formula & symmetry & system & theory & remark & result \\
\hline
NaS$_3$Tl & Cm & Cl$_\text{S}$ defect (next to 2 S), 1 of 18 replaced & DFT-LDA & doubtful: it includes the strain energy of another functional's geometry & substitutional energy -0.72 eV \\
MoNb$_2$W$_2$ & Fmm2 & - & r2SCAN meta-GGA & - & volume per atom 16.6 Å³ per atom \\